Simulation summary

## clean RuAl(110), surface Ru atom (bonded to 6 Al and 4 Ru, and to 2 C of the adsorbate; 0.2 Å above the adsorbate-free surface's top heavy atom) beside intact adsorbed Mo(CO)6, coverage 1.00 × 10¹⁴ cm⁻²
RPBE ΔSCF on r²SCAN+rVV10 geometries results
remark: its lab check passed, but had no case like this; at best metastable, as a reacted form is lower
Ru 3d5/2 chemical shift referenced to the substrate's own Ru 3d5/2 line: 0.49 eV